First-principles data

crystal & system & functional & remark & surface excess stress per side of the slab, parallel to the 4.86 Å cell axis (negative if compressive) [N/m] & excess in-plane normal force per unit width per face perpendicular to the 4.86 Å cell edge (positive in tension) [N/m] & excess shear stress per face along the 4.86 Å cell edge (absolute value) [N/m] \\
\hline
unsupported (001) nanosheet comprising 6 cationic layers of orthorhombic Pca21-HfO$_2$ & biaxially strained by -3%, bare surfaces, polar axis [001], surface polarity assigned as cut & r2SCAN+rVV10 & not checked against measurements; the film left that phase as it relaxed, and what it became depends on the search & 2.90 & 10.09 & 5.46 \\